Computed values

formula  space group  functional  remark  ΔH_f [eV/atom]
Mg2ZrN2  P-3m1, #164  r²SCAN  -  -1.20
TiIr7  Fm-3m, #225  r²SCAN  -  -0.41
Co2NiAl2  R3m, #160  PET-OMat-S (machine-learned potential)  -  -0.36
CrAuTe4  P2/m, #10  r²SCAN  not the ground state  -0.25